DFT results

1. BN in F-43m, C on N's site next to Mg on B's site, charge -1, spin 1/2, about C3v symmetry, nucleus: B with 4 N at 1.56 to 1.57 Å, 2.71 Å from the atom with the most spin, mean of 3 alike: PBEsol on HSE06 geometries isotropic component of the boron-11 hyperfine interaction -0.04 MHz, axial part b of the boron-11 hyperfine tensor (where A∥ = a + 2b) 1.02 MHz, boron-11 quadrupole coupling constant (QCC) 0.06 MHz, Voronoi spin population of the atom 0.000 electrons